Simulation summary

1. gaseous PbMe2⁺, doublet, cation of: dimethyllead: ωB97X-D3(BJ) Pb Hirshfeld charge 0.85 e, sum of Hirshfeld atomic charges within each CH3 ligand 0.07 e, Hirshfeld Nα − Nβ for the Pb atom 0.52, Hirshfeld fragment spin population per methyl ligand 0.24